Computed values

* reaction HfCpN* → Hf(Cp)* + N* on Hf/N-terminated HfN(100): optB88-vdW//rev-vdW-DF2 (remark: the same calculation in rev-vdW-DF2 missed its lab check) E_TS − E_IS, with the adsorbed reactant as initial state 2.70 eV
* the reaction MoH2Cp2* → MoH2(Cp)* + (Cp)* on Si-terminated tetragonal MoSi2(112) precovered with 3.6 N(CH3)2 per nm², 1.65 nm² cell: RPBE//rev-vdW-DF2 (remark: a lower path may have been missed; DFT didn't follow the whole path; the reactant is unbound in this method, so this means little) E_TS − E_IS, with the adsorbed reactant as initial state 1.77 eV
* reaction Ti(CH3)2Cp2* → Ti(CH3)Cp2* + CH3* on Si/Ti-terminated C54-TiSi2(131) (axes a < b < c): r2SCAN+rVV10//rev-vdW-DF2 (remark: the same calculation in rev-vdW-DF2 missed its lab check; the barrier may be too low, as DFT didn't follow the whole path) E_TS − E_IS, with the adsorbed reactant as initial state 0.33 eV, apparent activation energy relative to the gas-phase reactant -1.67 eV
* H loss from cyclo[C(O)CCH2CHCCCH2CH2]* to the surface, giving cyclo[C(O)CCHCHCCCH2CH2]* + H*, on Ir(100): RPBE//rev-vdW-DF2 E_TS − E_IS, with the adsorbed reactant as initial state 0.72 eV
* surface reaction CH3CH(CH3)OH_ads → CH3CH(CH3)O_ads + H_ads on Ru(0001) with 2.9 × 10¹⁴ cm⁻² of preadsorbed CH2CHCH2, 1.02 nm² of surface per periodic cell: r2SCAN+rVV10//rev-vdW-DF2 (remark: the same calculation in rev-vdW-DF2 missed its lab check on clean surfaces' barriers) E_TS − E_IS, with the adsorbed reactant as initial state 0.48 eV
* reaction SiH3Cl* → SiH2Cl* + H* on Ni/Si-terminated NiSi(111) precovered with 1.9 (Cp) per nm², 1.54 nm² of surface per periodic cell: RPBE//rev-vdW-DF2 (remark: an adsorbed state may be short-lived; the surface itself rearranges; the reactant is unbound in this method, so this means little) E_TS − E_IS, with the adsorbed reactant as initial state 0.16 eV
* CH3OH* dissociation into CH3* and OH* on Mo(110) with 7.1 preadsorbed CO per nm², 1.12 nm² of surface per periodic cell: rev-vdW-DF2 (remark: this method missed its lab check on clean surfaces' barriers; a lower path, on which other bonds change too, may exist) E_TS − E_IS, with the adsorbed reactant as initial state 1.25 eV, reverse reaction barrier with respect to separately adsorbed products 2.60 eV, difference in gas-referenced transition-state energy between the covered and clean surfaces (covered − clean) -0.11 eV
* RhF6(ads) → RhF5(ads) + F(ads) on Rh(111) at an Al precoverage of 11.9 nm⁻², 1.01 nm² of surface per periodic cell: RPBE//rev-vdW-DF2 (remark: it may split as it lands; the search may have missed a lower arrangement of the layer; further bonds break past the saddle) E_TS − E_IS, with the adsorbed reactant as initial state 0.05 eV
* elementary step cyclo[CH2CH2CH2CHCH]_ads → cyclo[CH2CH2CHCHCH]_ads + H_ads at the Al-terminated Ni2Al3(10-11) surface: rev-vdW-DF2 (remark: this method missed its lab check) E_TS − E_IS, with the adsorbed reactant as initial state 0.98 eV, apparent activation energy relative to the gas-phase reactant -0.66 eV
* CH3C(CH2)OH(ads) → CH3C(CH)OH(ads) + H(ads) on Al-terminated NiAl(100): optB88-vdW//rev-vdW-DF2 (remark: the same calculation in rev-vdW-DF2 missed its lab check; further bonds break past the saddle) E_TS − E_IS, with the adsorbed reactant as initial state 1.48 eV, apparent activation energy relative to the gas-phase reactant -0.90 eV
* reaction Si2Cl6* → 2 SiCl3* on Si-terminated PtSi(011) (axes b < a < c) precovered with 3.8 CH2CHCH2 per nm², 1.58 nm² of surface per periodic cell: RPBE//rev-vdW-DF2 (remark: the barrier may be too low, as DFT didn't follow the whole path; DFT didn't follow the whole path; the reactant is unbound in this method, so this means little) E_TS − E_IS, with the adsorbed reactant as initial state 1.69 eV
* BH* + * → B* + H* on Pt(111), with * a surface site: RPBE//rev-vdW-DF2 E_TS − E_IS, with the adsorbed reactant as initial state 0.73 eV
* surface reaction AlHF2_ads → AlHF_ads + F_ads on RuAl(110), Al/Ru termination: r2SCAN+rVV10//rev-vdW-DF2 (remark: the same calculation in rev-vdW-DF2 missed its lab check; the slab's lower magnetic state isn't used; the top lies below the separated reactants or products) E_TS − E_IS, with the adsorbed reactant as initial state 0.44 eV, apparent activation energy relative to the gas-phase reactant -2.63 eV
* the reaction Si2H6* → SiH3SiH2* + H* on Ru/Si-terminated CsCl-type RuSi(110) precovered with 6.2 CO per nm², 0.97 nm² cell: r2SCAN+rVV10//rev-vdW-DF2 (remark: the same calculation in rev-vdW-DF2 missed its lab check on clean surfaces' barriers; an adsorbate has partly split; an adsorbed state may be short-lived; it may split as it lands; the saddle has no imaginary mode on a rigid slab) E_TS − E_IS, with the adsorbed reactant as initial state 0.32 eV
* dissociation of adsorbed SiH3CH3 into adsorbed CH3 and SiH3 on Si-terminated NiSi2(111) with 9.5 preadsorbed Cl atoms per nm², 1.15 nm² of surface per periodic cell: optB88-vdW//rev-vdW-DF2 (remark: the same calculation in rev-vdW-DF2 missed its lab check on clean surfaces' barriers; the surface itself rearranges; the barrier may be too high, as the path starts above the reactants' lowest state; the layer rearranges into a higher form than its reference, and a lower one may exist) E_TS − E_IS, with the adsorbed reactant as initial state 3.06 eV
* the reaction CCCHCCF2* → CCCHCCF* + F* on Al/Cu-terminated θ-CuAl2(101): r2SCAN+rVV10//rev-vdW-DF2 (remark: the same calculation in rev-vdW-DF2 missed its lab check; the saddle has no imaginary mode on a rigid slab) E_TS − E_IS, with the adsorbed reactant as initial state 0.54 eV